First-principles data

Task: estimate the PET-OMAD-S (machine-learned potential) result for Hg substituting for Ga in In2GaAs2Sb [#156] (site fraction 1/4).
Answer: energy of substitution 0.74 eV

Task: estimate the PBEsol result for Ga substituting for Ge in Li2SrGeS4 [I-42m] (under +0.8% of biaxial strain in the (001) plane, 1 in 4) (remark: doubtful: it includes the strain energy of another functional's geometry).
Answer: energy of substitution 0.80 eV

Task: estimate the LDA result for Zn substituting for Cu in CuP2 [#14] (site fraction 1/8) (remark: doubtful: it includes the strain energy of another functional's geometry).
Answer: energy of substitution 0.79 eV

Task: estimate the MACE-MPA-0 (machine-learned potential) result for O substituting for N (next to 3 Sc and 3 Y) in YSc2N3 [#164] (site fraction 1/12).
Answer: energy of substitution -3.39 eV

Task: estimate the PET-MAD-S 1.6+D3(BJ) (machine-learned potential) result for Ga substituting for Hg (site 1 of 4) in ordered Cd0.25Hg0.75Te [#25] (site fraction 1/12).
Answer: energy of substitution -0.49 eV

Task: estimate the r2SCAN result for Zr substituting for La in LaAl6 [P4/nbm] (1 in 4).
Answer: energy of substitution 1.09 eV

Q: What does LDA give for Cl substituting for Te (site 3 of 4) in W3MoSe4Te4 [#6] (site fraction 1/8) (remark: doubtful: it includes the strain energy of another functional's geometry)?
A: The energy of substitution is -0.87 eV.

Task: estimate the PBE result for Mn substituting for W in tetragonal WSi2 [#139] (site fraction 1/9).
Answer: energy of substitution 0.51 eV